4H-CrBaO3 | DFT-r2SCAN | spin wave stiffness 85 meV Å² | exchange stiffness 1.1 pJ/m
BaPtAsO6 [P312] | DFT-r2SCAN | spin wave stiffness 87 meV Å² | exchange stiffness 0.27 pJ/m
orthorhombic Ru6V5Mg [Immm, #71] | DFT-r2SCAN | spin wave stiffness 1320 meV Å² | exchange stiffness 6.7 pJ/m
perovskite RuCaO3 | DFT-r2SCAN | spin wave stiffness 389 meV Å² | exchange stiffness 5.5 pJ/m